Computed values

Sc4Pt2In [P63/mmc]; DFT (r2SCAN); states at the Fermi level 0.66 per eV per atom
WFe5Al2 [I4/mmm]; DFT (r2SCAN); states at the Fermi level 0.64 per eV per atom
YPd8Ag2 [C2/m]; DFT (r2SCAN); states at the Fermi level 0.61 per eV per atom
trigonal InHfTe$_{2}$ (indium hafnium telluride) [No. 164]; r2SCAN+rVV10; states at the Fermi level 0.36 per eV per atom
monoclinic MnZr$_{4}$Te$_{8}$ (manganese zirconium telluride) [No. 12]; r2SCAN+rVV10; states at the Fermi level 0.34 per eV per atom
Y2IrPtC [P4/mmm]; DFT (r2SCAN); states at the Fermi level 0.37 per eV per atom
rhombohedral Mg-Hf-Co compound Mg$_{3}$HfCo$_{8}$ [No. 160]; DFT (r2SCAN); states at the Fermi level 0.85 per eV per atom
Sr2RhSi [Amm2]; DFT (r2SCAN); states at the Fermi level 0.46 per eV per atom
orthorhombic ScMoGe (scandium molybdenum germanide) [No. 62]; DFT (r2SCAN); states at the Fermi level 0.45 per eV per atom
monoclinic Y$_{4}$P$_{2}$SeS [No. 10]; DFT (r2SCAN); states at the Fermi level 0.33 per eV per atom
HfTi4Ru [C2/m]; DFT (r2SCAN); states at the Fermi level 0.80 per eV per atom
Zr3Co4Ga2 [C2/m]; DFT (r2SCAN); states at the Fermi level 0.67 per eV per atom
Sr5GaGe2 [I4/mcm]; DFT (r2SCAN); states at the Fermi level 0.35 per eV per atom
orthorhombic Ba$_{5}$Sb$_{9}$ (barium antimonide) [No. 43]; r2SCAN+rVV10; states at the Fermi level 0.30 per eV per atom
La3In5 [Cmcm]; DFT (r2SCAN); states at the Fermi level 0.63 per eV per atom
monoclinic Sr-Zn-In compound Sr$_{3}$Zn$_{2}$In$_{2}$ [No. 12]; DFT (r2SCAN); states at the Fermi level 0.61 per eV per atom